First-principles data

HSE06 ΔSCF on r2SCAN+rVV10 geometries gives an O atom (bonded to Ru, and to 2 Hf of the surface; one of 2 alike) of intact adsorbed RuO4 on clean m-HfO₂(001) (coverage 0.95 per nm²) (remark: not checked against measurements; the surface is metastable, as it has a lower form; a bond of the surface opens) an O 1s BE shift (reference: O attached to Ru in RuO₄ vapor) of -2.78 eV.
r2SCAN+rVV10//rev-vdW-DF2 gives the decomposition of surface-bound MoO₂I₂ to surface-bound MoOI₂ and O on Mo(321) with 5.4 coadsorbed Al atoms per nm² (1.11 nm² cell) (remark: the same calculation in rev-vdW-DF2 missed its lab check on clean surfaces' barriers) a TS energy vs. gas-phase reactant of -5.92 eV and a difference in gas-referenced transition-state energy between the covered and clean surfaces (covered − clean) of 1.71 eV.
PBEsol on r2SCAN geometries predicts that the recoil ejection of Pd from the surface of pristine palladium (100) surface (kick along the outward normal to the Pd atom, which has 8 Pd-Pd bonds to the surface and is outermost, 1.21 nm² cell at 0 K) (remark: the same calculation in r2SCAN missed its lab check on differences between elements' cohesive energies) has an energy to remove a neutral Pd atom to infinity without relaxation of 5.29 eV.
B2GP-PLYP-D3(BJ)//ωB97X-D3(BJ) gives the gas-phase dissociative ionization e⁻ + NEtMe2 → NMe2⁺ (rearranged) + C2H5 + 2 e⁻ (parent molecule: ethyldimethylamine) (remark: this method's mean absolute error is over its lab check's limit) a thermodynamic energy threshold E_thr at 0 K of 8.91 eV.